Compound, Space group, System, Theory, Remark, Result
Mo2La2C3, "C2/m, No. 12", -, optPBE-vdW, -, density of states N(E) averaged over approximately EF ± 0.2 eV 0.433 states/eV per atom
Ni5Ag3, Cmmm, -, DFT-PBEsol, without LO-TO splitting, highest phonon wavenumber at q = 0 (without LO–TO splitting) 259 cm^-1
InGaNAs, Pm, -, DFT-r2SCAN, -, formation enthalpy -0.1 eV per atom
Zn3IrTa4, "Pmmm, No. 47", lattice parameters set to Hf4IrZn3 values, DFT (LDA), -, density of states N(E) averaged over approximately EF ± 0.2 eV 1.022 states/eV per atom
HfAg3NaTe4, "P-43m, No. 215", -, DFT-PBEsol, -, formation enthalpy -0.4 eV per atom
Cd5SSeTe3, "R3m, No. 160", -, Stillinger-Weber (force field), -, bulk elastic modulus 48 GPa
Zn2Rh3Ba, "P6/mmm, No. 191", -, DFT-PBEsol, "doubtful: the average over energy may be far from the value at the Fermi level itself, and can even change the other way", density of states N(E) averaged over approximately EF ± 0.2 eV 1.151 states/eV per atom
Ta2Se5, C2/c, -, r²SCAN0, doubtful, calculated minimum direct energy gap 1.165 eV